First-principles data

## RuZr₂Ge₂ [P4/mbm], (100) slab, 6.4 Å slab
r2SCAN+D3(BJ) results
electron work function: 4.03 eV

## Mo₂WTa₂S₁₀, W_Ta⁰ center (site 1 of 2) in a sheet, simulation box of 30 atoms
PBEsol results
electron work function: 5.85 eV